Simulation summary

## ScSn$_{2}$ [Cmcm]
DFT-LDA results
elastic Debye temperature: 300.6 K

## HfMnN$_{2}$ [P3m1]
DFT (PBEsol) results
elastic Debye temperature: 461.3 K

## V5NbC2N4 [Amm2]
DFT (PBEsol) results
elastic Debye temperature: 778.0 K

## RbYIn2I6 [R3]
DFT (PBEsol) results
elastic Debye temperature: 66.34 K

## chalcopyrite-type CuN$_{2}$P
DFT (PBEsol) results
elastic Debye temperature: 692.9 K

## Cu$_{5}$Rh [Cmmm]
DFT (PBEsol) results
elastic Debye temperature: 356.5 K

## Ir$_{2}$RhS$_{6}$Te$_{3}$ [C2/m]
PET-OMAD-S (machine-learned potential) results
elastic Debye temperature: 223.3 K

## MgAu2Al [P4/mmm]
HSE06 hybrid DFT results
elastic Debye temperature: 224.0 K

## Ag2GaScS4 [I-4]
DFT (PBEsol) results
elastic Debye temperature: 210.2 K

## AlIr$_{2}$Mg [P4/mmm]
HSE03 results
elastic Debye temperature: 417.7 K

## YScC [P2/m]
DFT (PBEsol) results
elastic Debye temperature: 348.6 K

## GaH$_{5}$K$_{2}$ [P4/mmm]
DFT (PBEsol) results
elastic Debye temperature: 358.1 K